non-crystalline Ta3N5, reaction Ta-N + NH3 → Ta-NH2 + H-N of one molecule with one Ta-N bond, attack on the Ta of one TaN6 unit, at a 2.2 Å bond selected for a low-lying TS and product, leaving N shared by 3 Ta at 94° and 172° to that bond by PBE0-D3(BJ) on r2SCAN+rVV10 geometries (remark: not checked against measurements; a learned potential made the glass; other bonds change too; the search is unsure in glasses with a metal) => initial-state energy (molecule next to the bond) referenced to the free gas and the bare glass 0.23 eV
Al(CH3)2 adsorbed on Al-terminated θ-CuAl2(001) precovered with 3.8 (Cp) per nm², supercell area of 1.83 nm² by r2SCAN+rVV10//rev-vdW-DF2 (remark: the same calculation in rev-vdW-DF2 missed its lab check on clean surfaces; the surface itself rearranges; an adsorbed state may be short-lived; the search may have missed a lower arrangement of the layer; the clean surface's cell may differ in width) => change in adsorption energy relative to the clean surface (positive = weaker binding) 0.93 eV